First-principles data

According to r2SCAN, orthorhombic MnCoMg2O5 (space group Ima2) has a net spin moment of 0.00 Bohr magnetons per atom.
Measurements on Fe4N (Pm-3m) find a saturation moment per atom of 1.78 μB. At the PBE level, γ′-tetrairon mononitride (space group Pm-3m) (spins alternating (111) planes) shows a net spin moment of 0.00 Bohr magnetons per atom.
According to PBEsol, Ti6Co3Al7 (space group Pmm2) has a net spin moment of 0.00 Bohr magnetons per atom.
According to PBEsol, tetragonal PtFe2Ru (space group P4/mmm) (+1% biaxial strain in the (001) plane) has a net spin moment of 0.00 Bohr magnetons per atom.
At the r2SCAN level, LiVF5 (space group C2/c) shows a net spin moment of 0.14 Bohr magnetons per atom.
According to PBE+U, trigonal Zn5Ca4EuGe5 (space group P3m1) has a net spin moment of 0.48 Bohr magnetons per atom.
According to r2SCAN, Co2NiCu (space group P-6m2) has a net spin moment of 1.09 Bohr magnetons per atom.
At the PBE level, orthorhombic Cr2OTeBr2 (space group Pmm2) shows a net spin moment of 1.08 Bohr magnetons per atom.
At the r2SCAN level, NiAg9 (space group P-6m2) shows a net spin moment of 0.05 Bohr magnetons per atom.
At the HSE06 level, MgTi2O4 (space group Fd-3m) (remark: doubtful) shows a net spin moment of 0.29 Bohr magnetons per atom.
At the PBEsol level, tetragonal Bi4MnHfCa2 (space group P-4m2) shows a net spin moment of 0.36 Bohr magnetons per atom.
According to r2SCAN, rhombohedral CoNaAsO4 (space group R-3) has a net spin moment of 0.43 Bohr magnetons per atom.
At the PBEsol level, tetragonal PbFe2BaO6 (space group P4/mmm) (-0.8% biaxial strain in the (001) plane) shows a net spin moment of 0.71 Bohr magnetons per atom.
According to PBE+U, orthorhombic Sb2Ni2Ga2O9 (space group Pbam) has a net spin moment of 0.19 Bohr magnetons per atom.
At the r2SCAN level, monoclinic Nb4V5NaO18 (space group Cm) shows a net spin moment of 0.07 Bohr magnetons per atom.
At the r2SCAN level, BiNiWO6 (space group C2/m) shows a net spin moment of 0.24 Bohr magnetons per atom.
According to PBEsol, rhombohedral Cr3FeS8 (space group R-3) has a net spin moment of 0.51 Bohr magnetons per atom.
According to PBEsol, orthorhombic AgRu (space group Cmmm) has a net spin moment of 0.23 Bohr magnetons per atom.
According to PBEsol, tetragonal NiPtFe3 (space group P4mm) has a net spin moment of 1.79 Bohr magnetons per atom.
At the PBE level, cubic InNdCa2 (space group Fm-3m) shows a net spin moment of 1.15 Bohr magnetons per atom.
At the revTPSS level, tetragonal PdPt2Fe (space group P4/mmm) shows a net spin moment of 1.12 Bohr magnetons per atom.
According to r2SCAN, Ru2CoSn (space group P4/mmm) has a net spin moment of 0.99 Bohr magnetons per atom.
According to PBE, tetragonal Co3Rh3WMo (space group P-4m2) has a net spin moment of 0.16 Bohr magnetons per atom.
At the LDA level, cubic FeLaTe3 (space group Pm-3m) shows a net spin moment of 0.42 Bohr magnetons per atom.
At the HSE06 level, CsYCr2O6 (space group P4/mmm) shows a net spin moment of 0.40 Bohr magnetons per atom.
In the lab, unstrained NiFe3N (Pm-3m) shows a saturation moment per atom of 1.44 μB. According to PBEsol, cubic NiFe3N (space group Pm-3m) (+0.75% uniaxial strain along [110]) has a net spin moment of 1.53 Bohr magnetons per atom.
At the SCAN level, tetragonal YCrO4 (yttrium chromate(V)) (space group I41/a) shows a net spin moment of 0.17 Bohr magnetons per atom.
As measured, MnSb (P63/mmc) has a saturation moment per atom of 1.75 μB (0 K). According to revPBE, NiAs-type MnSb (space group P63/mmc) (remark: not the ground state) has a net spin moment of 0.00 Bohr magnetons per atom.
According to PBE+U, tetragonal CrKCs2F7 (space group P4/mbm) has a net spin moment of 0.18 Bohr magnetons per atom.
When Ni (Fm-3m) is measured, the saturation moment per atom is 0.61 μB (fcc). According to WC, fcc nickel has a net spin moment of 0.60 Bohr magnetons per atom.
According to rev-vdW-DF2, CuCrO2 (space group C2/m) has a net spin moment of 0.00 Bohr magnetons per atom.
At the LDA level, trigonal PdCo2 (space group P-3m1) (+0.75% biaxial strain in the (0001) plane) shows a net spin moment of 1.21 Bohr magnetons per atom.